Calculated properties

Task: estimate the r2SCAN meta-GGA result for LaPt2Zn3 (space group P6/mmm).
Answer: field gradient Vzz (Pt) 0.65 ×10²¹ V/m² and field gradient's asymmetry (Pt) 0.00